compound & symmetry & case & method & remark & result \\
\hline
wurtzite ZnO & P63mc & Cu on Zn's site next to Mg on Zn's site, charge 0, spin 1/2, about C1 symmetry, nucleus: O with 3 Zn at 1.96 Å and 1 Cu at 2.04 Å, 2.04 Å from the atom with the most spin & HSE06 & - & ¹⁷O isotropic hyperfine coupling constant -1.12 MHz; anisotropic ¹⁷O hyperfine coupling constant b (A∥ = a + 2b) -2.75 MHz; ¹⁷O C$_Q$ 0.81 MHz; EFG asymmetry parameter η 0.53; N↑ − N↓ in the atom's Voronoi cell 0.012 electrons; PAW-sphere p spin population of the atom 0.011 electrons \\
CH$_3$OH* → CH$_3$O* + H* on Ru(0001) precovered with 1.3 dmpd nm⁻² & - & 1.59 nm² cell, dmpd: 2,4-dimethylpentadienyl & optB88-vdW//rev-vdW-DF2 & not checked against measurements & reaction energy E$_{rxn}$, non-interacting separate adsorbates -0.58 eV \\
initially clean Al(111) surface with Br at a coverage of 4.8 × 10¹⁴ cm⁻² & - & recoil ejection of Br from the surface, kick along the outward normal to the Br atom, which has 1 Br-Al bond to the surface and is outermost, 0.83 nm² cell at 0 K, one trajectory after a recoil of 3.912 eV, the departing fragment being the kicked atoms with any ligands that hung on them, less any that have broken away & r²SCAN molecular dynamics & - & elevation gain of the departing fragment at 194 fs 3.53 angstrom; elevation gain of the departing fragment at 271.92 fs 4.02 angstrom \\
cubic purple plague & Fm-3m, No. 225 & - & PBEsol + non-self-consistent spin-orbit coupling on rescaled r²SCAN geometries & not checked against measurements & bulk Sharvin conductance per unit area in the [1-21] direction at 300 K 0.691 ×10¹⁵ S/m² \\
amorphous In-Zn oxide (In:Zn = 1:2) & - & O atom (bonded to 1 In and 3 Zn; 2.65 Å from the defect) at an O vacancy (charge +2; the missing O was bonded to 1 In and 3 Zn; nearest metals Zn at 2.0 Å, Zn at 2.1 Å, Zn at 2.5 Å, In at 2.8 Å and In at 2.9 Å) & LAK on r²SCAN geometries & such values missed their lab check; a learned potential made the glass; includes a lasting rearrangement of the glass & ¹⁷O quadrupolar coupling constant C_Q 3.82 MHz \\
2H-molybdenum disulfide & - & V$_{\mathrm{S}}$-H$_{\mathrm{i}}$ pair, 2H structure, cell fixed at measured values, net charge +1, local symmetry C_3v & RPBE & - & average distance between the defect H atom and 3 neighboring Mo atoms 2.048 angstrom \\
amorphous In-Ga oxide (In:Ga = 1:2) & - & Ga atom (bonded to 6 O; to 5 O without the defect; 3.88 Å from the defect) at an O vacancy holding one H (charge -1; as H on metal; the missing O was bonded to 3 In and 1 Ga; nearest metals Ga at 1.8 Å, In at 2.2 Å, In at 2.4 Å, In at 2.7 Å and Ga at 2.8 Å) & LAK on r²SCAN geometries & such values missed their lab check; a learned potential made the glass; metals trap two of the electrons, and in HSE06 such forms are almost never as stable as charge +1; includes a lasting rearrangement of the glass & ⁷¹Ga quadrupole coupling constant (C_Q) -10.7 MHz \\
gaseous CoFCl(tmeda)⁻ & - & triplet, in loosely held pieces, anion of: chlorofluoro(tetramethylethylenediamine)cobalt & ωB97X-D3(BJ) & - & internuclear separation R(Co–F) 1.832 angstrom; internuclear separation R(Co–Cl) 2.170 angstrom; distance between the closest pair of cobalt and nitrogen atoms 4.367 angstrom \\
short-circuited TiN(111)/HfO$_2$(001)/TiN(111) capacitor with a polar Pca2_1 film and Ti-terminated electrodes & - & 8 cation planes thick, rock-salt TiN strained to fit the film, abrupt single-domain model, polarization counted from cubic fluorite, polarized from bottom to top, with one O moved from the film's outermost layer into the electrode at the top interface, one per 79 Å², neutral cell & spin-polarized r²SCAN+rVV10 on geometries relaxed without spin & the same calculation in r2SCAN+rVV10 missed its lab check; an electrode reconstructed; the defect may be spread over several sites & E(O moved into electrode) − E(O on its original site) 0.12 eV \\
SiH$_3$N(CH$_3$)$_2$* → SiH$_2$N(CH$_3$)$_2$* + H* on the Ni-terminated (100) surface of δ-Ni$_2$Si (b < a < c setting) with 2.9 PF$_3$/nm² preadsorbed & - & 1.05 nm² surface supercell & harmonic transition-state theory on optB88-vdW//rev-vdW-DF2 & the same calculation in rev-vdW-DF2 missed its lab check on clean surfaces' barriers; the layer rearranges into a higher form than its reference, and a lower one may exist; may be too fast, as any rise to the separated fragments isn't counted & log10 of the reactive sticking probability at 300 °C, assuming no blocking by the layer 0.0 \\
α-alumina & R-3c, No. 167 & La$_{\mathrm{Al}}$-V$_{\mathrm{O}}$ pair, charge -1, spin 1/2, about C1 symmetry, nucleus: O with 3 Al at 1.79 to 1.90 Å and 1 La at 2.45 Å, 2.45 Å from the atom with the most spin & HSE06 & - & PAW-sphere p spin population of the atom 0.019 electrons \\
amorphous multicomponent oxide with In, Ga and Zn cations in a mole ratio of 3:1:1 & - & In atom (bonded to 5 O; 3.97 Å from the defect) at an O vacancy with one H 2.2 Å away (charge -1; as H on metal; the missing O was bonded to 2 In and 1 Zn; the metals nearest to the vacant site are In at 1.6 Å, Zn at 1.7 Å, In at 2.4 Å, Ga at 3.3 Å and In at 3.5 Å) & r2SCAN & such values missed their lab check, which had only other elements; a learned potential made the glass; it may ionize in a larger cell; metals trap two of the electrons, and in HSE06 such forms are almost never as stable as charge +1 & ¹¹⁵In NQCC (C_Q) 243 MHz; EFG asymmetry parameter η 0.76 \\
bare Cu(111) & - & O atom (in C11H10Co2O5; bonded to C; O-C 1.14 Å) of the adsorbed product of the step CCTBA → CO* + C11H10Co2O5* (CCTBA dissociates at its Co-C bond), coverage 1.14 per nm² & r²SCAN ΔSCF on r²SCAN+rVV10 geometries & not checked against measurements; the product may have lower forms & initial-state part of the O 1s shift (relative to O bonded to C in gaseous CCTBA, after adding the adsorbate-free surface's work function) 0.38 eV \\
free-standing InSe monolayer with an Sn adatom & - & - & HSE06 & not checked against measurements & binding energy of the free neutral atom to the sheet (positive if bound) 0.95 eV \\
dissociation of adsorbed Mo(cyclo[C(CH$_2$CH$_2$)CHCHCHCH]) into Mo* and cyclo[C(CH$_2$CH$_2$)CHCHCHCH]* on Mo(110) & - & - & r²SCAN+rVV10//rev-vdW-DF2 & the same calculation in rev-vdW-DF2 missed its lab check; an adsorbate's ring lies on the surface, and has nearly left its metal; the barrier may be far too high, as the path may not begin at the reactant's lowest pose & intrinsic activation energy of the surface step, from the adsorbed reactant 0.52 eV \\
CHCCO* dissociation into CHC* and CO* on Rh(100) & - & - & harmonic transition-state theory on RPBE//rev-vdW-DF2 & - & log10 of the forward rate constant in s⁻¹ at 200 °C 9.4; log10 of the forward rate constant in s⁻¹ at 300 °C 10.1; log10 of the forward rate constant in s⁻¹ at 400 °C 10.6; log10 of the reverse rate coefficient in s⁻¹ per surface site at 300 °C, for unit coverages of the reacting species 0.9 \\